crystal & symmetry & case & theory & remark & mean phonon-defect scattering rate τ⁻¹ at 2 THz from the force-constant perturbation V$_K$ alone [ns⁻¹] & mean phonon-defect scattering rate τ⁻¹ at 3 THz from the force-constant perturbation V$_K$ alone [ns⁻¹] & mean phonon-defect scattering rate τ⁻¹ at 4 THz from the force-constant perturbation V$_K$ alone [ns⁻¹] & mean phonon-defect scattering rate τ⁻¹ at 6 THz from the force-constant perturbation V$_K$ alone [ns⁻¹] & mean phonon-defect scattering rate τ⁻¹ at 8 THz from the force-constant perturbation V$_K$ alone [ns⁻¹] & mean phonon-defect scattering rate τ⁻¹ at 12 THz from the force-constant perturbation V$_K$ alone [ns⁻¹] \\
\hline
3C-SiC & F$\bar{4}$3m, no. 216 & interstitial sodium atom, q = +1, defect density 1×10²⁰ cm⁻³, without phonon-carrier scattering & r2SCAN + T-matrix and Boltzmann transport & this method missed its lab check on dopants that give free carriers; the defect's scattering is probably a little low & 0.10 & 0.58 & 2.1 & 13 & 59 & 180 \\